Computed values

At the ωB97M-V//ωB97X-D3(BJ) level, the gas-phase dissociative ionization e⁻ + SiMeCl3 → SiMeCl2 + Cl⁺ + 2 e⁻ (remark: not checked against measurements) shows a 0 K thermochemical threshold energy of 17.87 eV. According to CCSD(T)//ωB97X-D3(BJ), the electron-induced dipolar dissociation of gaseous GeClBr₃ into Cl⁻ and GeBr₃⁺ (remark: not checked against measurements) has a 0 K thermochemical threshold energy of 8.23 eV.